| crystal | space group | system | functional | remark | Marcus barrier for valence-band hole capture by the -3 charge state [eV] |
|---|---|---|---|---|---|
| β-Si<sub>3</sub>N<sub>4</sub> | P6<sub>3</sub>/m, no. 176 | C-on-Si substitution (C<sub>Si</sub>), net spin 0 μB at charge -2 and 1 μB at charge -3 | HISS | one charge is never the lowest (negative U); other motions may carry the capture; one vibration describes it poorly; the carrier changes its orbital on the way; from an extrapolated curve; such barriers missed their lab check, and real ones can be far lower | 0.92 |